Calculated properties

vacancy-compensated Mg-doped Pca2₁ HfO2, Mg on 3.12% of cation sites and vacancies on 1.56% of O sites, coherent with the (111) plane of the polar phase at 0% biaxial strain, in its own most stable orientation, one SQS supercell (Hf31MgO63) | r2SCAN+rVV10 | effective number of nearest neighbors of Mg: 5.6 | mean bond length of magnesium atoms: 2.105 angstrom | effective number of nearest neighbors of Hf: 6.7 | mean bond length of hafnium atoms: 2.128 angstrom | effective number of nearest neighbors of O: 3.4 | mean bond length of oxygen atoms: 2.127 angstrom
antipolar orthorhombic Pbca ZrO2 with a magnesium cation fraction of 3.12% and a compensating oxygen-vacancy concentration of 1.56% of O sites, coherent with the (001) plane of the polar phase at -2% biaxial strain, in its own most stable orientation, one SQS supercell (Zr31MgO63) | r2SCAN+rVV10 | effective number of nearest neighbors of Mg: 5.8 | mean bond length of magnesium atoms: 2.131 angstrom | effective number of nearest neighbors of Zr: 6.7 | mean bond length of zirconium atoms: 2.145 angstrom | effective number of nearest neighbors of O: 3.4 | mean bond length of oxygen atoms: 2.142 angstrom